Simulation summary

monoclinic Ba4P2S (10-1) [Cc] by r2SCAN+rVV10 (remark: perhaps lowered by a distortion) -> surface formation energy 0.69 J/m²
tetragonal InZnHgLiS4 [I-4] by r2SCAN+rVV10 -> enthalpy of formation -0.85 eV atom⁻¹
trigonal Ti2BN [P-3m1] by DFT-r2SCAN -> calculated density 4.88 g/cc, formation energy with respect to competing phases 80 meV per atom, cohesive energy Ec 6.47 eV atom⁻¹, electronic density of states at the Fermi level N(EF) 0.45 per eV per atom
rhombohedral Sc7Bi8PbTe24 [R3m] by r2SCAN+rVV10 -> incompressibility 30 GPa
tetragonal ZrGaSe [P4/nmm] by DFT-r2SCAN -> incompressibility 107 GPa
tetragonal AlFe4Si3 [P4/mmm], neutral vacant Fe site, Fe-rich by DFT-r2SCAN -> defect formation energy 1.37 eV
YIn5(BO3)6 [P-3] by DFT-r2SCAN -> enthalpy of formation -2.46 eV atom⁻¹
orthorhombic Li8Ge2TeSe7 [Pmn21] by r2SCAN+rVV10 -> enthalpy of formation -1.04 eV atom⁻¹
Zn3SeS2 [Imm2] by DFT-r2SCAN -> total magnetic moment per atom 0.00 μ_B/atom
CsKIn2F6 [Pc] by r2SCAN+rVV10 -> formation energy with respect to competing phases 54 meV per atom
cubic ReW3Zr2 [P4332] by DFT-r2SCAN -> enthalpy of formation -0.23 eV atom⁻¹
trigonal Bi3Au5ReSb9 [P-3] by DFT-r2SCAN -> enthalpy of formation 0.01 eV atom⁻¹
monoclinic Nb4P2S21 [C2] by r2SCAN+rVV10 -> total magnetic moment per atom 0.00 μ_B/atom
hexagonal GeAs2Te4 [P63mc] by rev-vdW-DF2 -> total magnetic moment per atom 0.00 μ_B/atom
tetragonal Sr4Sb2Te (100) [I-42d] by r2SCAN+rVV10 -> surface formation energy 0.66 J/m²
orthorhombic Mo3ScB8 [Fmmm] by DFT-r2SCAN -> incompressibility 286 GPa
NaSi [P42/nmc] by r2SCAN+rVV10 -> calculated density 1.82 g/cc, cohesive energy Ec 3.02 eV atom⁻¹
NaLiSc2Hf4S12 [C2/m] by r2SCANh -> enthalpy of formation -1.94 eV atom⁻¹
monoclinic MnGd15Ca8O32 [C2/m] by DFT-r2SCAN (remark: the magnetic order is undecided) -> maximum magnetic moment on an individual atom 6.85 μB, saturation magnetization 0.22 T, energy by which FM order is favored over the best competing order -6 meV per magnetic atom
Cu2NiReTe4 [Fmm2] by r2SCAN+rVV10 -> atomic volume 23.3 A^3/atom
HfTi2SbN2 [P63/mmc] by DFT-r2SCAN -> total magnetic moment per atom 0.00 μ_B/atom
hexagonal Ba3LiSiTe4I3 (21-31) [P63] by DFT-r2SCAN -> surface formation energy 0.31 J/m²
orthorhombic WTaBC [Cmcm] by DFT-PBEsol -> shear modulus of elasticity 224 GPa, Young's modulus E 553 GPa
cubic ordered Cd0.25Zn0.75O [P-43m], neutral vacant O site by r2SCAN with the RPA's correction -> RPA-corrected vacancy formation energy of the most electronegative element 3.60 eV
Ba5Sc6O14 [Cmc21] by DFT-r2SCAN -> theoretical bandgap 4.16 eV
tetragonal Pd9Mn7 (111) [I4/mmm] by DFT-r2SCAN (remark: on (111), with the saddle 0.32 eV below the gas) -> ΔE‡_diss from H2S(g) (r²SCAN) 0.00 eV
monoclinic Be3Mg2Te5 [P21] by r2SCAN+rVV10 -> incompressibility 50 GPa
orthorhombic InCdAsTe [Pmn21] by r2SCAN+rVV10 -> atomic volume 31.2 A^3/atom
ThCr2Si2-type Ru2BaAs2 by DFT-r2SCAN -> atomic volume 21.5 A^3/atom
tetragonal AuFe2 [I4/mmm] by DFT-r2SCAN -> atomic volume 14.0 A^3/atom
Ac3GeS2 [Immm], (105) surface by DFT-r2SCAN -> surface formation energy 0.68 J/m²
tetragonal ordered Hf0.5Ti0.5O2 [I41/a] by DFT-r2SCAN -> total magnetic moment per atom 0.00 μ_B/atom